Relaxed structures from a DFT study of the reaction B-O-H* + SiH3(NiPr2) → B-O-SiH3* + HNiPr2 (next cycle's ligand exchange; following O-H* + BCl3 → O-BCl2* + HCl and then O-BCl2* + H2O → O-BCl(OH)* + HCl and then O-BCl(OH)* + H2O → O-B(OH)2* + HCl; the grafted B is bonded to one O of the surface) on α-cristobalite SiO2(101) with 4.9 single silanols per nm²

They can include metastable forms, forms that only their symmetry keeps from distorting, and reference structures, such as a clean host or a free molecule. Many lattices were held, and may come from another functional. Learned potentials proposed many of the starting structures, and made any amorphous part.

A slab (1 B, 6 C, 34 H, 1 N, 66 O and 33 Si atoms), relaxed in r2SCAN+rVV10 with the first 40 atoms held:
141
Lattice="12.8567 0 0 -2.0524 12.6918 0 0 0 27.5" pbc="T T F"
H 7.08 2.814 6
H 3.353 5.987 6
H -0.375 9.16 6
H 8.755 12.333 6
H 1.73 0.184 6.474
H 10.859 3.357 6.474
H 7.132 6.53 6.474
H 3.405 9.703 6.474
O 5.86 1.102 7.332
O 2.133 4.275 7.332
O 11.262 7.448 7.332
O 7.535 10.621 7.332
Si 6.589 2.542 7.355
Si 2.862 5.715 7.355
Si -0.866 8.888 7.355
Si 8.264 12.061 7.355
Si 2.254 0.294 7.843
O 9.266 0.518 7.774
Si 11.383 3.467 7.843
O 5.539 3.691 7.774
Si 7.656 6.64 7.843
O 1.812 6.864 7.774
Si 3.929 9.813 7.843
O 10.942 10.037 7.774
O 0 2.816 7.898
O 9.129 5.989 7.898
O 5.402 9.162 7.898
O 1.675 12.335 7.898
Si 5.232 0.017 8.345
O 2.383 1.84 8.29
Si 1.505 3.19 8.345
O 11.512 5.013 8.29
Si 10.634 6.363 8.345
O 7.785 8.186 8.29
Si 6.907 9.536 8.345
O 4.058 11.358 8.29
O 7.806 2.577 8.414
O 4.078 5.75 8.414
O 0.351 8.923 8.414
O 9.48 12.096 8.414
Si 9.112 1.723 8.846
Si 1.645 8.066 8.847
Si 10.774 11.238 8.847
O 10.41 2.68 8.863
Si 5.378 4.893 8.855
O 6.68 5.849 8.866
O 2.954 9.014 8.871
O -0.77 12.183 8.869
O 1.56 3.834 9.819
O 10.695 7.015 9.816
O 5.273 0.611 9.854
O 6.903 10.117 9.858
O 8.959 1.147 10.342
O 1.381 7.499 10.336
O 10.505 10.667 10.331
O 5.193 4.316 10.354
O 0.205 2.049 11.182
O 9.214 5.324 11.154
Si 10.025 6.723 11.248
Si 4.667 0.302 11.319
Si 0.927 3.497 11.258
O 1.862 11.552 11.251
O 5.492 8.494 11.39
Si 6.326 9.884 11.353
O -0.152 4.64 11.625
O 9.016 7.916 11.618
O 3.614 1.466 11.711
O 5.356 11.118 11.736
Si 11.074 10.805 11.836
Si 9.482 1.39 11.855
Si 5.691 4.484 11.887
O 3.395 6.957 11.934
Si 1.921 7.589 11.852
O -0.313 10.129 11.873
O 10.942 0.748 12.098
O 7.182 3.895 12.09
O 9.616 2.96 12.213
Si 12.502 1.06 12.347
Si 8.723 4.3 12.314
O 5.76 6.034 12.339
Si 1.186 10.513 12.287
O -1.608 12.35 12.276
O 2.096 3.524 12.371
O 11.181 6.664 12.378
Si 4.884 7.395 12.413
O 2.037 9.134 12.363
O 7.526 9.882 12.431
O 5.806 0.294 12.47
Si -0.373 5.785 12.747
O 8.41 0.686 12.818
Si 3.396 2.655 12.795
O 4.688 3.63 12.828
O 0.909 6.769 12.813
Si 8.835 9.013 12.802
O 10.102 10.022 12.851
Si 5.177 12.283 12.851
O -0.119 1.787 13.791
O 8.93 5.017 13.768
O 1.185 11.214 13.754
O 4.863 8.055 13.888
H 0.787 1.748 14.135
H 9.835 4.998 14.116
O -0.693 5.085 14.184
H 8.633 7.313 14.216
O 8.681 8.277 14.234
O 3.016 2.063 14.257
H -0.424 4.161 14.276
O 5.194 11.753 14.372
H 2.949 9.509 14.462
H 3.51 1.315 14.639
H 4.626 11.008 14.623
H 2.94 5.3 14.663
H 4.784 7.502 14.715
B 2.123 11.3 14.729
H 5.651 4.85 14.827
O 3.004 10.291 15.033
H 6.724 6.201 15.232
H 2.142 7.528 15.237
O 2.188 12.473 15.435
C 6.217 5.322 15.635
Si 2.755 6.283 15.755
H 6.98 4.611 15.965
H 5.94 8.94 16.016
H 2.949 12.512 16.023
N 4.329 6.758 16.346
H 4.02 3.943 16.601
H 3.589 8.65 16.747
H 1.832 5.704 16.768
C 5.292 5.703 16.778
C 5.689 8.726 17.058
C 4.355 7.995 17.178
C 4.607 4.47 17.362
H 6.511 8.15 17.493
H 5.901 6.148 17.572
H 5.639 9.675 17.597
H 5.358 3.766 17.733
H 3.944 4.729 18.191
C 3.98 7.741 18.637
H 3.005 7.253 18.718
H 4.721 7.11 19.138
H 3.932 8.686 19.184

A slab (1 B, 19 H, 66 O and 33 Si atoms), relaxed in r2SCAN+rVV10 with the first 40 atoms held:
119
Lattice="12.8567 0 0 -2.0524 12.6918 0 0 0 27.5" pbc="T T F"
H 7.08 2.814 6
H 3.353 5.987 6
H -0.375 9.16 6
H 8.755 12.333 6
H 1.73 0.184 6.474
H 10.859 3.357 6.474
H 7.132 6.53 6.474
H 3.405 9.703 6.474
O 5.86 1.102 7.332
O 2.133 4.275 7.332
O 11.262 7.448 7.332
O 7.535 10.621 7.332
Si 6.589 2.542 7.355
Si 2.862 5.715 7.355
Si -0.866 8.888 7.355
Si 8.264 12.061 7.355
Si 2.254 0.294 7.843
O 9.266 0.518 7.774
Si 11.383 3.467 7.843
O 5.539 3.691 7.774
Si 7.656 6.64 7.843
O 1.812 6.864 7.774
Si 3.929 9.813 7.843
O 10.942 10.037 7.774
O 0 2.816 7.898
O 9.129 5.989 7.898
O 5.402 9.162 7.898
O 1.675 12.335 7.898
Si 5.232 0.017 8.345
O 2.383 1.84 8.29
Si 1.505 3.19 8.345
O 11.512 5.013 8.29
Si 10.634 6.363 8.345
O 7.785 8.186 8.29
Si 6.907 9.536 8.345
O 4.058 11.358 8.29
O 7.806 2.577 8.414
O 4.078 5.75 8.414
O 0.351 8.923 8.414
O 9.48 12.096 8.414
Si 9.111 1.723 8.847
Si 10.773 11.237 8.849
O 10.41 2.68 8.863
Si 5.378 4.892 8.857
O 6.68 5.848 8.866
Si 1.647 8.067 8.851
O 2.956 9.016 8.87
O -0.771 12.183 8.869
O 1.547 3.834 9.82
O 10.687 7.014 9.817
O 6.914 10.152 9.839
O 5.267 0.607 9.855
O 8.953 1.149 10.343
O 10.506 10.662 10.333
O 5.185 4.321 10.357
O 1.411 7.511 10.352
O 0.177 2.074 11.205
O 9.215 5.323 11.173
Si 10.012 6.73 11.248
O 1.798 11.586 11.248
Si 4.635 0.319 11.314
Si 0.907 3.52 11.261
O 5.501 8.483 11.298
Si 6.292 9.901 11.306
O -0.156 4.683 11.617
O 8.992 7.923 11.601
O 3.608 1.511 11.683
O 5.296 11.113 11.682
Si 9.454 1.382 11.865
Si 5.679 4.497 11.893
Si 1.91 7.629 11.883
O -0.345 10.139 11.928
Si 11.042 10.809 11.85
O 3.392 7.022 12.029
O 10.918 0.752 12.116
O 7.167 3.906 12.097
O 9.58 2.949 12.239
Si 8.708 4.302 12.333
O 5.768 6.057 12.314
Si 1.156 10.551 12.31
O -1.643 12.356 12.279
Si 12.477 1.073 12.363
O 2.08 3.556 12.37
O 11.169 6.704 12.379
Si 4.913 7.426 12.381
O 2.014 9.178 12.379
O 7.47 9.9 12.411
O 5.763 0.287 12.476
O 8.379 0.646 12.802
Si 3.378 2.681 12.786
O 4.665 3.664 12.839
Si -0.388 5.817 12.751
O 0.894 6.804 12.833
Si 8.775 9.021 12.775
O 10.049 10.019 12.848
Si 5.132 12.257 12.828
O -0.135 1.786 13.81
O 8.918 5.028 13.782
O 1.185 11.273 13.765
O 4.921 8.09 13.867
H 0.779 1.76 14.139
O 2.974 2.055 14.226
H 9.811 4.962 14.15
O -0.744 5.106 14.171
H 8.68 7.335 14.236
O 8.479 8.278 14.186
H -0.423 4.204 14.3
H 5.776 8.299 14.263
O 5.163 11.677 14.326
H 3.445 1.29 14.599
H 2.849 9.526 14.578
H 4.503 11.04 14.642
B 2.05 11.332 14.812
O 2.905 10.308 15.144
O 2.085 12.479 15.549
Si 4.956 0.191 16.946
H 5.092 1.661 16.906
H 4.221 12.224 16.999
H 2.074 12.475 18.101

A slab (1 B, 19 H, 66 O and 33 Si atoms), relaxed in r2SCAN+rVV10 with the first 40 atoms held:
119
Lattice="12.8567 0 0 -2.0524 12.6918 0 0 0 27.5" pbc="T T F"
H 7.08 2.814 6
H 3.353 5.987 6
H -0.375 9.16 6
H 8.755 12.333 6
H 1.73 0.184 6.474
H 10.859 3.357 6.474
H 7.132 6.53 6.474
H 3.405 9.703 6.474
O 5.86 1.102 7.332
O 2.133 4.275 7.332
O 11.262 7.448 7.332
O 7.535 10.621 7.332
Si 6.589 2.542 7.355
Si 2.862 5.715 7.355
Si -0.866 8.888 7.355
Si 8.264 12.061 7.355
Si 2.254 0.294 7.843
O 9.266 0.518 7.774
Si 11.383 3.467 7.843
O 5.539 3.691 7.774
Si 7.656 6.64 7.843
O 1.812 6.864 7.774
Si 3.929 9.813 7.843
O 10.942 10.037 7.774
O 0 2.816 7.898
O 9.129 5.989 7.898
O 5.402 9.162 7.898
O 1.675 12.335 7.898
Si 5.232 0.017 8.345
O 2.383 1.84 8.29
Si 1.505 3.19 8.345
O 11.512 5.013 8.29
Si 10.634 6.363 8.345
O 7.785 8.186 8.29
Si 6.907 9.536 8.345
O 4.058 11.358 8.29
O 7.806 2.577 8.414
O 4.078 5.75 8.414
O 0.351 8.923 8.414
O 9.48 12.096 8.414
Si 9.108 1.72 8.854
O 10.409 2.677 8.865
Si 5.378 4.893 8.855
O 6.681 5.848 8.866
Si 1.651 8.065 8.855
O 2.954 9.021 8.867
Si 10.775 11.238 8.851
O -0.773 12.187 8.868
O 5.239 0.636 9.84
O 1.529 3.836 9.819
O 10.669 7.008 9.821
O 6.94 10.177 9.822
O 10.529 10.661 10.339
O 8.934 1.152 10.358
O 5.185 4.327 10.358
O 1.458 7.498 10.358
O 0.11 2.134 11.232
O 9.204 5.329 11.21
O 5.461 8.51 11.213
Si 4.589 0.395 11.299
Si 0.866 3.569 11.26
Si 9.988 6.747 11.254
Si 6.259 9.922 11.255
O 1.733 11.675 11.268
O -0.176 4.759 11.594
O 8.96 7.946 11.585
O 5.248 11.134 11.586
O 3.59 1.611 11.66
Si 9.405 1.367 11.895
Si 5.659 4.538 11.894
Si 1.919 7.692 11.9
Si 11.028 10.84 11.867
O -0.36 10.193 12.026
O 7.135 3.933 12.136
O 3.398 7.1 12.144
O 10.879 0.766 12.158
O 9.512 2.932 12.281
O 5.776 6.106 12.276
O 2.018 9.254 12.307
O -1.68 12.397 12.269
O 5.755 0.382 12.423
Si 12.438 1.11 12.383
O 2.03 3.616 12.378
Si 8.682 4.311 12.367
O 11.14 6.757 12.39
Si 4.944 7.485 12.367
O 7.409 9.925 12.392
Si 1.158 10.616 12.353
Si -0.399 5.883 12.741
Si 8.726 9.055 12.744
O 8.345 0.582 12.829
Si 3.342 2.756 12.786
O 4.619 3.752 12.85
O 0.874 6.879 12.832
O 9.996 10.054 12.838
Si 5.051 12.241 12.757
O -0.157 1.803 13.835
O 8.91 5.032 13.816
O 5.172 8.207 13.816
O 1.251 11.334 13.796
H 0.766 1.792 14.14
O 2.944 2.12 14.218
H 9.816 4.982 14.158
O -0.752 5.157 14.158
H 8.685 7.398 14.25
H 6.082 8.178 14.151
O 8.377 8.309 14.151
H 4.96 10.529 14.176
O 4.858 11.491 14.187
H -0.394 4.271 14.298
H 3.467 1.404 14.63
B 1.975 11.414 14.941
O 2.125 12.686 15.453
O 2.442 10.298 15.557
H 4.745 0.044 16.229
H 4.694 9.434 16.405
Si 3.413 10.014 16.853
H 3.673 11.295 17.566
H 2.716 9.083 17.762

A slab (1 B, 19 H, 66 O and 33 Si atoms), relaxed in r2SCAN+rVV10 with the first 40 atoms held:
119
Lattice="12.8567 0 0 -2.0524 12.6918 0 0 0 27.5" pbc="T T F"
H 7.08 2.814 6
H 3.353 5.987 6
H -0.375 9.16 6
H 8.755 12.333 6
H 1.73 0.184 6.474
H 10.859 3.357 6.474
H 7.132 6.53 6.474
H 3.405 9.703 6.474
O 5.86 1.102 7.332
O 2.133 4.275 7.332
O 11.262 7.448 7.332
O 7.535 10.621 7.332
Si 6.589 2.542 7.355
Si 2.862 5.715 7.355
Si -0.866 8.888 7.355
Si 8.264 12.061 7.355
Si 2.254 0.294 7.843
O 9.266 0.518 7.774
Si 11.383 3.467 7.843
O 5.539 3.691 7.774
Si 7.656 6.64 7.843
O 1.812 6.864 7.774
Si 3.929 9.813 7.843
O 10.942 10.037 7.774
O 0 2.816 7.898
O 9.129 5.989 7.898
O 5.402 9.162 7.898
O 1.675 12.335 7.898
Si 5.232 0.017 8.345
O 2.383 1.84 8.29
Si 1.505 3.19 8.345
O 11.512 5.013 8.29
Si 10.634 6.363 8.345
O 7.785 8.186 8.29
Si 6.907 9.536 8.345
O 4.058 11.358 8.29
O 7.806 2.577 8.414
O 4.078 5.75 8.414
O 0.351 8.923 8.414
O 9.48 12.096 8.414
Si 9.111 1.723 8.847
Si 10.773 11.237 8.849
O 10.41 2.68 8.864
Si 5.378 4.892 8.857
O 6.68 5.848 8.866
Si 1.647 8.067 8.851
O 2.956 9.016 8.871
O -0.771 12.184 8.87
O 1.545 3.834 9.82
O 10.685 7.016 9.816
O 6.915 10.153 9.838
O 5.27 0.607 9.855
O 8.954 1.148 10.343
O 10.506 10.662 10.334
O 5.188 4.319 10.357
O 1.41 7.51 10.352
O 0.172 2.079 11.209
O 9.213 5.326 11.174
Si 10.011 6.733 11.248
Si 4.636 0.321 11.312
Si 0.905 3.523 11.263
O 5.503 8.484 11.297
Si 6.293 9.902 11.306
O 1.797 11.588 11.25
O -0.155 4.688 11.621
O 8.991 7.927 11.601
O 3.61 1.515 11.677
O 5.296 11.114 11.683
Si 9.455 1.384 11.865
Si 5.681 4.496 11.894
Si 1.911 7.631 11.882
O -0.345 10.141 11.932
Si 11.042 10.811 11.85
O 3.393 7.025 12.029
O 10.918 0.753 12.12
O 7.168 3.906 12.101
O 9.583 2.951 12.235
Si 8.71 4.304 12.334
O 5.769 6.057 12.312
Si 1.155 10.554 12.314
O -1.642 12.359 12.276
Si 12.476 1.075 12.366
O 2.079 3.558 12.371
O 11.169 6.71 12.378
Si 4.915 7.426 12.379
O 2.014 9.18 12.378
O 7.47 9.904 12.411
O 5.765 0.29 12.473
O 8.377 0.653 12.804
Si 3.378 2.682 12.783
O 4.665 3.665 12.839
Si -0.389 5.823 12.752
O 0.895 6.808 12.835
Si 8.775 9.025 12.775
O 10.049 10.022 12.849
Si 5.133 12.262 12.825
O -0.135 1.783 13.814
O 8.923 5.027 13.783
O 1.189 11.269 13.772
O 4.928 8.088 13.866
H 0.777 1.754 14.145
H 9.819 4.966 14.148
O 2.98 2.047 14.221
O -0.753 5.118 14.173
H 8.682 7.341 14.24
O 8.477 8.284 14.187
H -0.411 4.228 14.323
H 5.785 8.275 14.269
O 5.16 11.681 14.326
H 2.836 9.511 14.548
H 3.447 1.266 14.568
H 4.539 10.987 14.606
B 2.113 11.345 14.77
O 2.943 10.3 15.097
O 2.224 12.519 15.452
H 6.17 1.449 15.94
Si 5.354 0.405 16.59
H 4.133 12.003 17.127
H 4.528 1.003 17.661

A slab (1 B, 19 H, 66 O and 33 Si atoms), relaxed in r2SCAN+rVV10 with the first 40 atoms held:
119
Lattice="12.8567 0 0 -2.0524 12.6918 0 0 0 27.5" pbc="T T F"
H 7.08 2.814 6
H 3.353 5.987 6
H -0.375 9.16 6
H 8.755 12.333 6
H 1.73 0.184 6.474
H 10.859 3.357 6.474
H 7.132 6.53 6.474
H 3.405 9.703 6.474
O 5.86 1.102 7.332
O 2.133 4.275 7.332
O 11.262 7.448 7.332
O 7.535 10.621 7.332
Si 6.589 2.542 7.355
Si 2.862 5.715 7.355
Si -0.866 8.888 7.355
Si 8.264 12.061 7.355
Si 2.254 0.294 7.843
O 9.266 0.518 7.774
Si 11.383 3.467 7.843
O 5.539 3.691 7.774
Si 7.656 6.64 7.843
O 1.812 6.864 7.774
Si 3.929 9.813 7.843
O 10.942 10.037 7.774
O 0 2.816 7.898
O 9.129 5.989 7.898
O 5.402 9.162 7.898
O 1.675 12.335 7.898
Si 5.232 0.017 8.345
O 2.383 1.84 8.29
Si 1.505 3.19 8.345
O 11.512 5.013 8.29
Si 10.634 6.363 8.345
O 7.785 8.186 8.29
Si 6.907 9.536 8.345
O 4.058 11.358 8.29
O 7.806 2.577 8.414
O 4.078 5.75 8.414
O 0.351 8.923 8.414
O 9.48 12.096 8.414
Si 9.111 1.723 8.847
Si 10.773 11.237 8.849
O 10.41 2.681 8.863
Si 5.378 4.892 8.857
O 6.68 5.847 8.866
Si 1.647 8.066 8.851
O 2.955 9.016 8.87
O -0.771 12.183 8.869
O 1.545 3.833 9.82
O 10.686 7.014 9.817
O 6.916 10.15 9.839
O 5.27 0.61 9.854
O 8.953 1.148 10.342
O 10.505 10.66 10.332
O 5.186 4.322 10.359
O 1.408 7.511 10.351
O 0.181 2.07 11.207
O 9.227 5.313 11.173
Si 10.016 6.724 11.249
O 1.807 11.578 11.238
Si 4.64 0.315 11.312
Si 0.911 3.516 11.264
O 5.514 8.473 11.3
Si 6.298 9.895 11.308
O -0.153 4.676 11.627
O 8.991 7.913 11.605
O 3.609 1.501 11.687
O 5.298 11.102 11.685
Si 11.047 10.803 11.846
Si 9.457 1.374 11.865
Si 5.682 4.492 11.895
Si 1.913 7.625 11.881
O -0.338 10.134 11.919
O 3.395 7.018 12.018
O 10.923 0.745 12.11
O 7.171 3.903 12.093
O 9.582 2.939 12.244
Si 8.714 4.296 12.332
O 5.767 6.05 12.325
Si 1.162 10.548 12.302
O -1.638 12.35 12.277
Si 12.481 1.066 12.363
O 2.086 3.552 12.37
O 11.175 6.703 12.378
Si 4.914 7.42 12.381
O 2.018 9.173 12.382
O 7.478 9.897 12.411
O 5.768 0.281 12.474
O 8.386 0.634 12.802
Si 3.382 2.674 12.789
O 4.673 3.652 12.84
Si -0.384 5.816 12.754
O 0.901 6.799 12.834
Si 8.781 9.015 12.776
O 10.058 10.01 12.845
Si 5.134 12.249 12.829
O -0.135 1.774 13.812
O 8.92 5.022 13.782
O 1.186 11.277 13.753
O 4.911 8.086 13.866
H 0.777 1.745 14.144
H 9.815 4.963 14.148
O 2.975 2.054 14.23
O -0.747 5.114 14.178
H 8.677 7.329 14.235
O 8.492 8.276 14.19
H -0.411 4.221 14.323
H 5.763 8.298 14.267
O 5.164 11.67 14.327
H 3.442 1.291 14.612
H 2.85 9.534 14.581
H 4.494 11.048 14.649
B 2.032 11.333 14.813
O 2.892 10.315 15.15
O 2.047 12.472 15.565
Si 4.854 0.103 17.019
H 4.232 12.438 16.956
H 4.678 1.553 17.229
H 2.122 12.028 18.085
